crystal, space group, case, theory, remark, result
Ru2Cu7Al3, "P3m1, no. 156", -, rev-vdW-DF2, -, electronic density of states near the Fermi level (within about 0.4 eV) 0.504 states/eV per atom
TaCuGaAl, Pmmm, "neutral Ta vacancy, 32-atom cell", r2SCAN+SOC, -, electronic density of states near the Fermi level (within about 0.4 eV) 0.271 states/eV per atom
L12 TiPt3, "Pm-3m, no. 221", "W_{Ti} defect, 1 in 8", HSE, -, substitution energy 3.99 eV
Cr2In4SeS7, "Cm, no. 8", -, GGA-PBEsol, -, calculated density 4.770 g/cm³; average nearest-neighbor distance ⟨d_NN⟩ 2.458 Å; a-axis lattice constant 13.07 Å; lattice parameter b 7.393 Å; cell length c 7.758 Å; conventional-cell β 126.4 degrees
(100) Zn6S5Se surface, "C2, no. 5", 17.2 Å film, GGA-PBEsol, -, E_vac − E_CBM 3.82 eV
RuNi8, "I4/mmm, no. 139", -, PBEsol+DMFT, -, computed band gap E_g 0.00 eV
ZrSnS2Te2, "P3m1, no. 156", "In_{Sn} defect (next to 6 S), 1 in 8", LDA, doubtful: it includes the strain energy of another functional's geometry, substitution energy -0.37 eV
AgZnGaSe3, "Cm, no. 8", "Zn_{Ga}[0] defect, 36-atom cell, from the pure elements", r²SCAN, -, formation energy 0.35 eV
Pb2Sn2Te3S, "P4/mmm, no. 123", -, HSE, -, computed band gap E_g 0.00 eV
beta-SnB4O7, -, "Al_{B} defect (site 1 of 2), 1 in 16", SevenNet-0 (machine-learned potential), -, substitution energy -0.83 eV
CaY3Ag4, "P4/mmm, no. 123", "Ag_{Y}[0] defect (site 2 of 3), 32-atom cell, from the pure elements", HSE, doubtful: it includes the strain energy of another functional's geometry, formation energy 0.84 eV
(110) Ge2SbTe4 surface, "C2/m, no. 12", 3.9 Å film, LDA, -, electronic density of states near the Fermi level (within about 0.2 eV) 0.588 states/eV per atom
Ti3VTe8, R-3m, "sheet, 1 layer", rVV10, -, net spin moment 0.10 μ_B/atom
(001) Sn4S5 surface, "I4/m, no. 87", 11.1 Å film, HSE, -, E_vac − E_F 4.67 eV
NiAgSe3, "C2/m, no. 12", -, MACE-MPA-0 (machine-learned potential), -, incompressibility 71 GPa
TaRh3, R-3m, -, r2SCAN+SOC, -, ΔH_f -0.63 eV atom⁻¹